When In₂SiS₃ in P-1 is calculated with r2SCAN+rVV10, the electron effective mass m* (in-plane) is 0.51 mₑ, the electron DOS mass mde is 1.0 mₑ, the 300 K effective density of conduction-band states NC is 2.6e+19 per cm³, the energy separation between the two lowest conduction bands is 0.57 eV, the hole effective mass mh* is 0.74 mₑ and the intralayer hole effective mass is 0.85 mₑ.